Simulation summary

Al3PtMn2 in Pmmm, 90° spin spiral by DFT (LDA) => density of states within about 0.4 eV of the Fermi level 0.637 states/eV per atom, largest spin moment on one atom 1.642 μB
AuNiCr2 in P4/mmm, +1.2% [110] uniaxial strain by hybrid DFT (HSE06) => density of states within about 0.4 eV of the Fermi level 0.379 states/eV per atom, spin polarisation near the Fermi level -10.48 %, largest spin moment on one atom 3.903 μB
Sr3RuFe2O9 in P4/mmm by DFT-PBEsol => density of states within about 0.4 eV of the Fermi level 0.414 states/eV per atom, spin polarisation near the Fermi level -14.81 %, largest spin moment on one atom 2.859 μB
Ni2LuGe2 in I4/mmm, constrained to the UNi2Ge2 lattice by DFT (r2SCAN) => density of states within about 0.4 eV of the Fermi level 0.635 states/eV per atom
Ir2PtCo2Mn3 in Fmm2, constrained to the Mn3Co2PtNi2 lattice by DFT-PBEsol => density of states within about 0.4 eV of the Fermi level 1.080 states/eV per atom, largest spin moment on one atom 2.023 μB
WHf4S4Se6 in P3m1 by hybrid DFT (HSE06) (remark: doubtful: the average over energy may be far from the value at the Fermi level itself, and can even change the other way) => density of states within about 0.4 eV of the Fermi level 0.157 states/eV per atom
NiCuNb in Pma2 by DFT (r2SCAN) => density of states within about 0.4 eV of the Fermi level 1.268 states/eV per atom
Sn2MoHfSe8 in C2/m, -2.25% (010) biaxial strain by mBEEF => density of states within about 0.4 eV of the Fermi level 0.364 states/eV per atom, spin polarisation near the Fermi level 45.67 %, largest spin moment on one atom 1.863 μB
W5Te8 in C2/m, constrained to the Cr5Te8 lattice by DFT-PBEsol => density of states within about 0.4 eV of the Fermi level 0.624 states/eV per atom
BiSn2Ag6Pd3 in P3m1 by r2SCAN+rVV10 => density of states within about 0.4 eV of the Fermi level 0.289 states/eV per atom
PtCo6Ge4 in P3m1, +3% (0001) biaxial strain by hybrid DFT (HSE06) (remark: doubtful: this method may have relaxed the cell to another structure than the given one) => density of states within about 0.4 eV of the Fermi level 0.301 states/eV per atom, spin polarisation near the Fermi level -14.87 %, largest spin moment on one atom 2.034 μB, energy relative to the unstrained cell 20.03 meV/atom, mean in-plane stress, positive in tension 6.626 GPa
PdCuRu10 in P-6m2 by DFT-PBEsol (remark: doubtful) => density of states within about 0.4 eV of the Fermi level 0.875 states/eV per atom